With r2SCAN+rVV10, we obtain for the band of the Hf-N stretch of N bonded to two C and Hf (mixed with the N-C stretch of CH3 bonded to N; one mode per cell) at the reacting site before the step (O)2Hf(NEtMe)2* + H2O → (O)2Hf(NEtMe)(OH)* + HNEtMe (earlier: Hf(NEtMe)4 binds at O-H and loses NEtMe as HNEtMe, then the grafted group loses NEtMe as HNEtMe to another O-H) on a-SiO2 terminated by OH at an areal density of 4.1 nm⁻² (cell area 1.5 nm²) (remark: such values missed their lab check in r2SCAN+rVV10; one small patch, and a learned potential made the glass) a harmonic wavenumber of 540 1/cm and a harmonic freq. (deuterated, H → D) of 486 1/cm.